With PBEsol, we obtain for C substituting for N in Ba2PdCuN (P4/mmm) (site fraction 1/6) an electronic density of states near the Fermi level (within about 0.4 eV) of 0.320 states/eV per atom. Calculations on γ′-TaCo3 with LDA yield an electronic density of states near the Fermi level (within about 0.4 eV) of 1.146 states/eV per atom.